## Ge1 S1 Se7 Sn3 (space group Cm), two-dimensional crystal, layer count 1
DFT (r2SCAN) results
ionization energy: 6.21 eV